Task: estimate the GFN1-xTB (tight binding) result for monoclinic C6Si5Sn in Cm, No. 8.
Answer: bulk modulus 197 GPa

Task: estimate the DFT-LDA result for cubic Ge7Si in P-43m, No. 215.
Answer: bulk modulus 77 GPa